First-principles data

Calculations on titanium bismuth oxide glass (Ti0.67Bi0.33O1.835) with r²SCAN+rVV10 (remark: a learned potential made the glass) yield a density of 5.913 g/cm³, a Young's modulus of 91.5 GPa, a mean coordination of the cations of 5.71, a mean bond length of 2.081 Å and a formation energy of -2.75 eV/atom.

Calculations on Cu-Zr-Ni glass (16 at.% Zr and 11 at.% Ni, balance Cu) with DFT (r2SCAN) (remark: a learned potential made the glass) yield a density of 8.434 g/cm³, a mean bond length of 2.641 Å and a formation energy of -0.0577 eV/atom.

Calculations on Fe-B-Ta-Co glass (27 at.% B, 9 at.% Ta and 6 at.% Co, balance Fe) with DFT (r2SCAN) (remark: a learned potential made the glass) yield a density of 8.682 g/cm³, a mean coordination of 11.9, a mean bond length of 2.464 Å and a formation energy of -0.0304 eV/atom.

With r²SCAN+rVV10, we obtain for amorphous Si69Ca31 oxynitride with 45% N (remark: a learned potential made the glass) a density of 2.888 g/cm³, a Young's modulus of 112 GPa, a mean coordination of the cations of 4.63, a mean bond length of 1.997 Å and a formation energy of -2.23 eV/atom.

With r²SCAN+rVV10, we obtain for tantalum bismuth titanium oxide glass (Ta0.5Bi0.34Ti0.16O2.08) (remark: a learned potential made the glass) a density of 7.751 g/cm³, a Young's modulus of 76.1 GPa, a mean coordination of the cations of 5.80, a mean bond length of 2.092 Å and a formation energy of -2.63 eV/atom.

Calculations on amorphous Si55Al30B15 oxynitride with 47% N with r²SCAN+rVV10 (remark: a learned potential made the glass) yield a density of 2.704 g/cm³, a Young's modulus of 148 GPa, a mean coordination of the cations of 3.90, a mean bond length of 1.705 Å and a formation energy of -2.00 eV/atom.

With r²SCAN+rVV10, we obtain for Se-Ga-Ge glass (26 at.% Ga and 20 at.% Ge, balance Se) (remark: a learned potential made the glass) a density of 4.797 g/cm³, a Young's modulus of 34.9 GPa, a mean coordination of 3.15, a mean bond length of 2.482 Å and a formation energy of -0.402 eV/atom.

Calculations on Ti-Te-O glass (cation ratio Ti:Te = 73:27) with r²SCAN+rVV10 (remark: a learned potential made the glass) yield a density of 4.377 g/cm³, a Young's modulus of 84.5 GPa, a mean coordination of the cations of 5.11, a mean bond length of 1.934 Å and a formation energy of -2.69 eV/atom.

With r²SCAN+rVV10, we obtain for S-Te-Ge glass (41 at.% Te and 9 at.% Ge, balance S) (remark: a learned potential made the glass) a density of 4.102 g/cm³, a Young's modulus of 17.5 GPa, a mean coordination of 2.29, a mean bond length of 2.435 Å and a formation energy of 0.0186 eV/atom.

With r²SCAN+rVV10, we obtain for Sb-Te-Si glass (32 at.% Te and 16 at.% Si, balance Sb) (remark: a learned potential made the glass) a density of 5.526 g/cm³, a Young's modulus of 28.8 GPa, a mean coordination of 2.93, a mean bond length of 2.768 Å and a formation energy of 0.0799 eV/atom.

With r²SCAN+rVV10, we obtain for SiAlON glass (31.4 at.% Si, 7.8 at.% Al, 33.4 at.% O and 27.4 at.% N) (remark: a learned potential made the glass) a density of 2.773 g/cm³, a Young's modulus of 155 GPa, a mean coordination of the cations of 4.01, a mean bond length of 1.713 Å and a formation energy of -2.06 eV/atom.

Calculations on zinc tungsten indium oxide glass (Zn0.75W0.14In0.11O1.335) with r²SCAN+rVV10 (remark: a learned potential made the glass) yield a density of 6.177 g/cm³, a Young's modulus of 83.8 GPa, a mean coordination of the cations of 4.55, a mean bond length of 1.993 Å and a formation energy of -1.75 eV/atom.

Calculations on Te-Ge-Sn glass (11 at.% Ge and 9 at.% Sn, balance Te) with r²SCAN+rVV10 (remark: a learned potential made the glass) yield a density of 5.660 g/cm³, a Young's modulus of 21.1 GPa, a mean coordination of 2.65, a mean bond length of 2.828 Å and a formation energy of 0.0430 eV/atom.

Calculations on Fe-Ga-B glass (19 at.% Ga and 16 at.% B, balance Fe) with DFT (r2SCAN) (remark: a learned potential made the glass) yield a density of 7.448 g/cm³, a mean coordination of 12.0, a mean bond length of 2.519 Å and a formation energy of -0.00158 eV/atom.

With r²SCAN+rVV10, we obtain for Hf-Ti-Zr-O glass (cation ratio Hf:Ti:Zr = 50:38:12) (remark: a learned potential made the glass) a density of 7.040 g/cm³, a Young's modulus of 137 GPa, a mean coordination of the cations of 6.24, a mean bond length of 2.058 Å and a formation energy of -3.55 eV/atom.

With r²SCAN+rVV10, we obtain for Si-Al-B-O glass (cation ratio Si:Al:B = 79:13:8) (remark: a learned potential made the glass) a density of 2.251 g/cm³, a Young's modulus of 65.0 GPa, a mean coordination of the cations of 3.91, a mean bond length of 1.618 Å and a formation energy of -2.94 eV/atom.